Calculations on CsPbInCl6 (space group P312) (-2.4% uniaxial strain along [11-20]) with AM05 yield a volume of 37.5 Å3/atom.
Calculations on PbCdSn2Te4 (space group P2/m) with PBEsol yield a bulk modulus B_0 of 48 GPa.
With AM05, we obtain for W3Cr (space group Fm-3m) a volume of 14.6 Å3/atom.
With DD-PBE0, we obtain for rock-salt BaO (space group Fm-3m) (+4.5% shear strain between [001] and [110]) (remark: doubtful: differences from other cells or methods may come from unequal k-meshes, smearings or other settings) a calculated smallest valence-to-conduction band gap at the same k-point of 3.927 eV. Experiment gives unstrained BaO (NaCl type, Fm-3m) a smallest direct gap of 3.98 eV (single crystal, 2 K, direct gap at X point).